Simulation summary

AgZnAl4 (C2/m) by DFT (r2SCAN) → Zn–Al nearest-neighbor distance 2.76 angstrom, Ag–Al nearest-neighbor distance 2.79 angstrom
SrIrO3 (Cmcm) by DFT (r2SCAN) → Ir–O nearest-neighbor distance 1.99 angstrom, Sr–O nearest-neighbor distance 2.49 angstrom
Hf11Ni4Zn9 (Cmmm) by DFT (r2SCAN) → Hf–Ni nearest-neighbor distance 2.54 angstrom, distance between nearest zinc atoms 2.69 angstrom, Ni–Zn nearest-neighbor distance 2.70 angstrom, Hf–Zn nearest-neighbor distance 2.80 angstrom
Zr2InB2 (Cmmm) by DFT (r2SCAN) → distance between nearest boron atoms 1.71 angstrom, Zr–B nearest-neighbor distance 2.44 angstrom, distance between nearest indium atoms 3.14 angstrom
Sr2Ca2Au (C2/m) by DFT (r2SCAN) → distance between nearest gold atoms 3.06 angstrom, Ca–Au nearest-neighbor distance 3.06 angstrom, Sr–Au nearest-neighbor distance 3.11 angstrom
CoPtP (F-43m) by DFT (r2SCAN) → Co–P nearest-neighbor distance 2.36 angstrom, Pt–P nearest-neighbor distance 2.36 angstrom
Rb2Ga2As2O (C2/m) by r2SCAN+rVV10 → Ga–O nearest-neighbor distance 1.87 angstrom, Ga–As nearest-neighbor distance 2.50 angstrom, Rb–O nearest-neighbor distance 3.03 angstrom
Ba4SrBi3O12 (C2/m) by DFT (r2SCAN) → Bi–O nearest-neighbor distance 2.05 angstrom, Sr–O nearest-neighbor distance 2.38 angstrom, Ba–O nearest-neighbor distance 2.61 angstrom